{"formula": "an O vacancy near the interface of amorphous HfO2 on amorphous SiO2", "case": "1.5 Å into the amorphous SiO2 from interface 1", "xc": "HSE06", "remark": "one site in one model; shallow levels aren't counted", "stable charge with the Fermi level at the VBM of amorphous HfO2 [e]": 2, "stable charge with the Fermi level at the CBM of amorphous HfO2 [e]": 0.00}